Simulation summary

| Compound | Space group | Theory | Theoretical bandgap [eV] |
|---|---|---|---|
| CaBPO5 | P3_121, No. 152 | hybrid DFT (HSE06) | 7.38 |